formula & space group & theory & density [g/cm³] & energy above competing phases [meV/atom] & cohesive energy [eV/atom] \\
\hline
monoclinic ordered ZnTe$_{0.6}$Se$_{0.4}$ & C2 & r2SCAN+rVV10 & 5.60 & 14 & 2.77 \\